{"formula": "the gas-phase reaction Si2Cl6 → Si(SiCl3)Cl2 + Cl", "xc": "r2SCAN-D4//PBE0-D3(BJ)", "bond dissociation enthalpy, ΔH_298 [kJ/mol]": 436.2}
{"formula": "gas-phase reaction InH2(NCO) → InH2 + NCO", "xc": "r2SCAN-D4//PBE0-D3(BJ)", "remark": "not checked against measurements", "bond dissociation enthalpy, ΔH_298 [kJ/mol]": 381.0}
{"formula": "gas-phase reaction AlMe2(GeH3) → AlMe2 + GeH3", "xc": "ωB97M(2)//PBE0-D3(BJ)", "remark": "not checked against measurements", "bond dissociation enthalpy, ΔH_298 [kJ/mol]": 293.6}
{"formula": "the gas-phase reaction SiI3 → SiI2 + I", "xc": "ωB97M(2)//PBE0-D3(BJ)", "bond dissociation enthalpy, ΔH_298 [kJ/mol]": 144.0}